Computed values

a-SiO2 slab with 4.1 surface OH per nm², reaction C2H5O* + H2O → EtOH + OH* at a full inhibitor layer of ethanol (bound by EtOH + OH* → C2H5O* + H2O; 3.4 per nm²), 1.45 nm² supercell by HSE06-D3(BJ)//r2SCAN+rVV10 (remark: r2SCAN+rVV10 missed its lab check on layers' densities and losses; a lower path may exist; one patch of a glass that a learned potential made; the slab has a lower form) → activation energy from the adsorbed state 1.61 eV, apparent activation energy relative to the separated reactants 1.08 eV